Computed values

r2SCAN+rVV10 run on otherwise H-covered Si(001)-2×1, reaction PH2* + H* → PH* + H2(g) (elimination from an adsorbed fragment; the group's H leaves with the other site's H, and its P atom bonds to that site) at neighbouring atoms of two dimers in one row (Si-PH2 and Si-H), 2.36 nm² cell finished: length of the newly formed P-Si bond in the product = 2.40 Å